DFT results

| compound | space group | case | functional | result |
|---|---|---|---|---|
| 2H-MoS₂ | - | defect pair of F replacing S and P replacing S (F_S–P_S) | HSE06 hybrid DFT | binding energy (positive if they attract) (F_S(+1) + P_S(-1) → F_S–P_S(0)) 0.48 eV; binding energy (positive if they attract) (F_S(0) + P_S(-1) → F_S–P_S(-1)) 0.03 eV |
| Sr3Pt4Al4 | I-43m | (110) surface, ending in half a plane of Sr over Pt | r2SCAN meta-GGA | tensile surface stress averaged over directions 0.5 N/m |
| BaSnF6 | R-3 | - | r2SCAN meta-GGA | volume 14.6 Å³ per atom |
| tetragonal SnO | - | defect pair of a missing O atom and a missing O atom (v_O–v_O) | HSE06 hybrid DFT | transition level above valence band (+2/0) 0.26 eV; transition level below conduction band (+2/0) 0.36 eV |
| RbH₂PO₃ | P2₁/c | Ca replacing Rb (Ca_Rb), Wyckoff 4e, x = 0.05, y = 0.02, z = 0.23 | r2SCAN with HSE06 band edges | transition level above valence band (+1/-1) 5.97 eV; transition level below conduction band (+1/-1) 2.13 eV |
| MoZn₇(100) surface | Fm3̄m | a half-occupied layer of Zn termination above MoZn₃ | r2SCAN meta-GGA | surface energy 1.24 J/m² |
| Zn₃BeTe₄ | P4̄3m | - | r2SCAN+rVV10 with HSE06 band edges | p type limit above valence band -0.69 eV; n type limit below conduction band 1.06 eV |
| C₂₆H₂₂Bi₂Br₆S₄(1̄13) surface | P1̄ | Br (out of H₄Br) termination above H, H₂S, 4 H (out of H₄Br) and 2 C, from the bulk band edges | r2SCAN+rVV10 | electron affinity 3.66 eV |
| NiV4S8 | C2/m | (20-1) surface, ending in S over 2 S, S and 3 V, from the bulk band edges | r2SCAN meta-GGA | ionization potential 6.08 eV |
| Hg₂PBr | Pmma | - | r2SCAN+rVV10 | nearest neighbours (Hg–P) 2.41 Å; nearest neighbours (Hg–Br) 2.77 Å |
| InGaO₂(101̄1) surface | R3̄m | a half-occupied layer of In termination above O | r2SCAN meta-GGA | tensile surface stress averaged over directions 1.5 N/m |
| TiO₂(B) | C2/m | N replacing O (N_O), Wyckoff position 4i (0.26, 0, 0.15) | r2SCAN with HSE06 band edges | transition level above valence band (+3/+2) 1.22 eV; transition level below conduction band (+3/+2) 3.16 eV |